First-principles data

An ordered monolayer of the alkyne C12H5F17 (Si-H* + R-C≡CH → Si-CH=CHR*, R = 1H,1H,2H,2H-perfluorodecyl) on (2×1)-reconstructed Si(100) surface with each dimer atom capped by a single H (coverage 2.26 molecules nm⁻², 2 per surface cell) was studied in BEEF-vdW on rev-vdW-DF2 geometries (remark: this kind of calculation missed its lab check; such changes were mostly too negative), where its WF shift vs. uncoated substrate (flat-band vacuum-level step) equals 0.52 eV.